DFT results

Compound; Symmetry; System; Theory; Remark; Result
bare Mo(110); -; "reaction MoOF4 → MoOF3* + F* at a full inhibitor layer of aniline (bound by aniline → C6H6N* + ½ H2; 2.6 per nm²), less one molecule per cell,, 1.54 nm² cell, gas at 10 Pa"; transition-state theory on optB88-vdW//r2SCAN+rVV10; "not checked against measurements; from a constrained structure, not a true saddle; its electronic state is in doubt; with estimated vibrations"; log10 of the reverse rate constant in s⁻¹ at 400 °C 13.1
bare TiN(100); -; "reaction WF6 → WF5* + F* at a full inhibitor layer of acetylacetone (enol) (bound by Hacac → C5H7O2* + ½ H2; 3.4 per nm²), less one molecule per cell,, 1.78 nm² cell"; optB88-vdW//r2SCAN+rVV10; not checked against measurements; energy change of reaction from isolated reactants to adsorbed products -3.32 eV
gas-phase dissociation SiH2F(NsBu2)⁺ → SiHF(NsBu2) + H⁺; -; -; ωB97M-V//ωB97X-D3(BJ); not checked against measurements; dissociation energy D_0 9.54 eV
SiH₃SiH₂* → SiH₃* + SiH₂* on Co/Si-terminated CoSi(100) with 12.8 Si/nm² preadsorbed; -; slab cell with a surface area of 1.17 nm²; rev-vdW-DF2; -; "dTS(Si–Si) of the breaking bond 2.60 angstrom; magnitude of the imaginary vibrational wavenumber at the saddle point, slab kept rigid 124 cm-1; Bader charge on the adsorbate in the transition state (net) -0.08 e; ΔZPE‡ (forward) -0.02 eV"
IGZO; R3m, No. 160; erbium replacing indium, ordered model, q = 0, defect density 1e20 cm⁻³, orientational average; r2SCAN + T-matrix and Boltzmann transport; "this method missed its lab check; the real, disordered material conducts heat much less well; probably a little high, from the phonon mesh"; "lattice thermal conductivity reduction at room temperature 11 %; defect-induced thermal resistivity at room temperature 4.8 m K/kW"
Ga₂O₃ (amorphous); -; "O atom (neighbours Ga at 1.87 Å (which has 4 O), Ga at 1.90 Å (4 O), Ga at 1.92 Å (4 O); 2.81 Å from the defect) at an O vacancy (charge 0; the missing O was bonded to 3 Ga; nearest metals Ga at 1.5 Å, Ga at 1.6 Å, Ga at 2.2 Å, Ga at 3.4 Å and Ga at 3.5 Å)"; HSE06 on r2SCAN geometries; "such values missed their lab check; a learned potential made the glass"; "¹⁷O QCC (C_Q) 5.90 MHz; quadrupole asymmetry parameter η 0.61"
4H-SiC; P63mc; interstitial O, in the lowest form on its migration path; r2SCAN meta-GGA; "a rival form or path lies close; not checked against measurements"; "lowest eigenvalue of the elastic dipole tensor in charge state 0 (positive for lattice expansion) 2.8 eV; intermediate principal elastic dipole component, charge 0 (sign convention: positive = expansive) 7.8 eV; largest eigenvalue of the defect force-dipole tensor at charge 0 (positive when the defect expands the lattice) 31.7 eV"
diamond cubic Si; Fd-3m; interstitial Tc, net spin 0 μB at charge +1 and 1 μB at charge 0; HSE06 hybrid DFT; such energies were too low in their lab check; "vertical PL energy, conduction band electron captured by the defect at q = +1 0.51 eV; vertical defect-to-conduction-band transition energy, initial charge 0 0.54 eV; vertical emission energy for radiative capture of a hole by the defect in charge state 0 0.60 eV; vertical photoionization energy for hole emission from charge state +1 0.63 eV"
O at the Cu/TiN coincidence phase boundary with (111) planes facing each other and Ti-terminated TiN; -; on the most open Cu position, 1 solute per 0.66 nm², 4:3 surface-cell ratio, 30° in-plane rotation, TiN under -2.4% and -2.4% strain; r2SCAN meta-GGA; "not checked against measurements; an idealized interface, with no sites tried inside the TiN; the solute relaxes over 1 Å off that site"; solute trapping energy relative to an interstitial site in bulk Cu, negative if trapped -2.77 eV
rocksalt MgO; -; -2% biaxially strained (001) film, I4/mmm structure, pseudo-cubic axes a ≤ b, single-domain fixed-strain response at 0 K; r2SCAN+rVV10 with PBEsol's Born charges and ε∞; "not checked against measurements; r2SCAN+rVV10 misses the rise in permittivity seen in real (Be,Mg)O films"; "average total (electronic + ionic) dielectric constant 9.07; static dielectric constant εs normal to the film plane 11.7; a-axis static dielectric constant 7.78; εb(0) 7.78; static dielectric tensor component εcc 11.7"
Al(CH₃CH(CH₂)CH₃)3F/RhAl(110) (Al/Rh termination); -; -; RPBE//rev-vdW-DF2; the same calculation in rev-vdW-DF2 missed its lab check; formation energy ΔEf with respect to solid aluminum and gaseous CH₄, HF and H₂ 8.96 eV
amorphous In-Ga-Zn oxide (In:Ga:Zn = 2:1:2); -; "H atom (neighbours Ga at 1.57 Å (which has 3 O); nearest O at 2.52 and 2.76 Å) at an O vacancy holding one H (charge +1; as H on metal; the missing O was bonded to 3 In and 1 Ga; nearest metals Ga at 1.8 Å, In at 2.4 Å, In at 2.5 Å, In at 2.5 Å and Ga at 3.6 Å)"; r2SCAN meta-GGA; "such values missed their lab check, which had only other elements; a learned potential made the glass"; "nuclear quadrupole coupling constant C_Q of ²H 0.073 MHz; quadrupole asymmetry parameter η 0.00"
InPtLi₂; F4̄3m, no. 216; r2SCAN-relaxed structure; DFT (PBEsol); -; product of bulk resistivity and electron mean free path, ρ₀λ, for constant mean free path 9.45 ×10⁻¹⁶ Ω m²
adsorbate-free Ru(0001); -; reaction Ru(EtCp)2 → C14H17Ru* + H* (dissociative adsorption), in-plane supercell area 1.01 nm²; transition-state theory on rev-vdW-DF2//r2SCAN+rVV10; "r2SCAN+rVV10 missed its lab check on barriers; crowded by its periodic images"; "log10 k (s⁻¹) for barrier crossing from the adsorbed state, 100 °C 2.7; log10 k (s⁻¹) for barrier crossing from the adsorbed state, 200 °C 4.8; log10 k (s⁻¹) for barrier crossing from the adsorbed state, 300 °C 6.2; log10 k (s⁻¹) for barrier crossing from the adsorbed state, 400 °C 7.2"
the reaction BH2N(C(CH3)(NCH(CH3)2))(CH(CH3)2)* → BHN(C(CH3)(NCH(CH3)2))(CH(CH3)2)* + H* on Co(0001); -; -; rev-vdW-DF2; -; "length of the breaking B-H bond in the transition state 1.83 angstrom; magnitude of the imaginary vibrational wavenumber at the saddle point, slab kept rigid 659 cm-1; Bader charge on the adsorbate in the transition state (net) -0.64 e; ΔZPE‡ (forward) -0.11 eV"
copper; Fm3̄m, no. 225; free-standing (100) slab, 0.72 nm thick,, 4 atomic planes, ordered array of 7.8 H adatoms per nm² on the upper surface, at 300 K, current flow in the [011] direction; r2SCAN meta-GGA; not checked against measurements; "ballistic electrical conductance per unit transverse length 6.04 G₀/nm; area-specific ballistic conductance G_bal/A 0.655 ×10¹⁵ S/m²; bulk-normalized ballistic conductance per area 0.557; σ/σ_bulk (same constant τ) 0.364; fraction of the adsorbate-free film's ballistic conductance along the same lattice direction 0.533"
clean (110) surface of RuAl; -; Si atom (bonded to 2 F, and to 2 Ru of the surface) of intact adsorbed SiF2, θ = 1.00 nm⁻²; RPBE ΔSCF on r2SCAN+rVV10 geometries; not checked against measurements; ΔBE(Si 2p3/2) vs. Si bonded to 2 F in gas-phase SiF₂, after adding the work function Φ of the adsorbate-free surface -5.14 eV
fcc iridium grain boundary (Σ5, symmetric tilt, (210) plane, [001] axis); -; -; r2SCAN meta-GGA; this method missed its lab check; "interfacial energy of the grain boundary 1.634 J/m2; excess volume per unit area 0.40 angstrom"
reaction Ta(N(CH3)2)3(NH)* + H* → Ta(N(CH3)2)2(NH)* + HN(CH3)2* on N-terminated ε-TaN(10-11); -; -; harmonic transition-state theory on r2SCAN+rVV10//rev-vdW-DF2; "the same calculation in rev-vdW-DF2 missed its lab check on barriers; the saddle is only one stage's, and another may be higher; a much lower path may exist; DFT didn't follow the whole path"; "log10(kf/s⁻¹) at 200 °C, per site at unit coverages -9.1; log10(kf/s⁻¹) at 300 °C, per site at unit coverages -5.2; log10(kf/s⁻¹) at 400 °C, per site at unit coverages -2.5; base-10 logarithm of the per-site reverse rate constant in s⁻¹ at 300 °C and unit coverages -6.0"
interstitial H near the interface of Hf0.5Zr0.5O2/SiO2 on Si(001); -; 1.0 Å into the Si from interface 1, the upper (001) face of Si against SiO2, bonded to 2 Si at charge +1, bonded to 1 Si at charge -1; HSE06 hybrid DFT; "one site in one model; shallow levels aren't counted; its depth differs with its charge"; "ground-state charge state in the p-type limit (EF at the Si VBM) 1 e; most stable charge state for a Fermi level at the Si conduction-band edge -1 e"
AuCd-type PtMo; -; single-crystalline, (100) top surface, I ∥ [010], specularity parameter p = 0 at all surfaces; r2SCAN + a Boltzmann size-effect model; "not checked against measurements; its bulk resistivity comes from a calculation that missed its lab check"; "thin-film resistivity at 295 K and 5 nm thickness 17.6 μΩ·cm; thin-film resistivity at 295 K and 10 nm thickness 15.7 μΩ·cm; thin-film resistivity at 295 K and 20 nm thickness 14.6 μΩ·cm"
AlH(CH₃)₂ + HCOOH → Al(HCOO)(CH₃)₂ + H₂ (gas-phase protonolysis); -; -; transition-state theory with Eckart tunneling on r2SCAN-D4//ωB97X-D3(BJ); "the same calculation in ωB97M-V missed its lab check on rates; in ωB97M-V at 300 °C it's limited by collisions, so only an upper bound; part of the path wasn't followed, so the barrier may be higher; overstated, as the saddle lies below the reactants"; "base-10 logarithm of the limiting high-pressure rate constant k∞ in cm³ molecule⁻¹ s⁻¹ at 100 °C -9.4; base-10 logarithm of the limiting high-pressure rate constant k∞ in cm³ molecule⁻¹ s⁻¹ at 200 °C -9.3; base-10 logarithm of the limiting high-pressure rate constant k∞ in cm³ molecule⁻¹ s⁻¹ at 300 °C -9.3; base-10 logarithm of the limiting high-pressure rate constant k∞ in cm³ molecule⁻¹ s⁻¹ at 400 °C -9.2"
gas-phase reaction SiH2Br2 + HF → SiH2FBr + HBr; -; -; ωB97M(2)//PBE0-D3(BJ); "not checked against measurements; the barrier from the reactants' complex may be much higher"; one-step barrier height in enthalpy at 298 K with respect to the free reactants 102.9 kJ/mol
gaseous Si(CF3)Cl; -; name: chloro(trifluoromethyl)silicon; ωB97X-D3(BJ); -; "zero-point energy 0.418 eV; highest harmonic vibrational frequency 1220 cm-1"
beta-silicon nitride; P6₃/m, no. 176; B atom occupying a Si lattice site complexed with a P atom occupying a Si lattice site (B_Si–P_Si), charge +1, spin 1/2, about C1 symmetry, nucleus: B with 4 N at 1.56 to 1.71 Å, part of the defect, 1.71 Å from the atom with the most spin; r2SCAN on HSE06 geometries; -; Voronoi spin population of the atom -0.012 electrons
monoclinic HfO2; P21/c; Bi on Hf's site, net spin 0 μB at charge +1 and 1 μB at charge 0; DD-r2SCAN; "one charge is never the lowest (negative U); such values missed their lab check"; "relaxation energy in charge state +1, from the equilibrium geometry of charge state 0 1.11 eV; Huang–Rhys factor for lattice relaxation after the charge-state change 0 → +1, evaluated in charge state +1 18; ħΩ (charge +1, +1/0 configuration coordinate) 55 meV; relaxation energy in charge state 0, from the equilibrium geometry of charge state +1 1.21 eV; Huang–Rhys factor for lattice relaxation after the charge-state change +1 → 0, evaluated in charge state 0 21; ħΩ (charge 0, +1/0 configuration coordinate) 52 meV"
amorphous SiO₂ dried to 1.4 free OH per nm², with strained Si atoms exposed; -; aniline adsorbed, 1.45 nm² surface unit cell, gas-phase pressure of 10 Pa; transition-state theory on ωB97M-V//r2SCAN+rVV10; "not checked against measurements; one patch of a glass that a learned potential made; the slab has a lower form"; lg θeq for molecular adsorption at 250 °C, with no reactions considered 0.0
dinickel silicide; Pnma, no. 62; free-standing (001) slab, 0.35 nm thick,, 6 atomic layers thick, terminated on each side by Ni 0.64 Å above the next Si plane before relaxation, current in the [100] direction at 300 K; PBEsol on rescaled r2SCAN geometries; not checked against measurements; "conductance per unit width in the ballistic limit (Fermi energy shifted by -0.2 eV) 3.42 G₀/nm; conductance per unit width in the ballistic limit (Fermi energy shifted by -0.1 eV) 3.59 G₀/nm; conductance per unit width in the ballistic limit (Fermi energy shifted by +0.1 eV) 2.52 G₀/nm; conductance per unit width in the ballistic limit (Fermi energy shifted by +0.2 eV) 2.42 G₀/nm"
adsorbate-free Al(111); -; "C atom (in C8H10O2Ru; bonded to 3 C and Ru; one of 2 alike) of the adsorbed product of the step Ru(dmbd)(CO)3 → Ru(dmbd)(CO)2* + CO* (dmbd = 2,3-dimethylbutadiene), θ = 0.91 nm⁻²"; r2SCAN ΔSCF on r2SCAN+rVV10 geometries; "not checked against measurements; the product may have lower forms"; "core-level C 1s binding-energy shift (relative to C bonded to 3 C and Ru in gaseous Ru(dmbd)(CO)3, after adding the adsorbate-free surface's work function) -1.78 eV; initial-state part of the C 1s shift (relative to C bonded to 3 C and Ru in gaseous Ru(dmbd)(CO)3, after adding the adsorbate-free surface's work function) 0.45 eV; final-state (screening) part of the C 1s shift (relative to C bonded to 3 C and Ru in gaseous Ru(dmbd)(CO)3, after adding the adsorbate-free surface's work function) -2.23 eV"
gaseous SbH2(vinyl); -; name: dihydrido(vinyl)antimony; ωB97M-V//ωB97X-D3(BJ); not checked against measurements; "vertical ionization potential 9.29 eV; adiabatic IP (cation undergoes rearrangement) 7.48 eV"
Hg₂K; Imma, no. 74; r2SCAN-optimized geometry with lattice parameters a < b < c; r2SCAN + spin-orbit coupling + Boltzmann transport with a constant mean free path; the same calculation in r2SCAN missed its lab check; "apparent charge-carrier density from the modulus of the mean Hall constant at 295 K 2.28 ×10²² cm⁻³; Hall-effect mobility at 295 K per nm of carrier mean free path 1.42 cm2/V·s"
Si₀.₅Ge₀.₅(100) with all dimers as OH–Si–Ge–H, alternating in orientation along the row; -; "surface O atom (bonded to Si, and to Mo of the adsorbate; level with the adsorbate-free surface's top heavy atom) beside the adsorbed product of the step O-H* + MoO2Cl2 → O-MoO2Cl* + HCl, θ = 0.82 nm⁻²"; r2SCAN ΔSCF on r2SCAN+rVV10 geometries; "its lab check passed, but had no case like this; one random arrangement of the alloy; the product may have lower forms; less sure, as electrons probably drifted into a level that the hole pulls down"; O 1s core-level binding energy (CLBE, from the surface's pre-adsorption vacuum level, aligned to one measured peak) 536.46 eV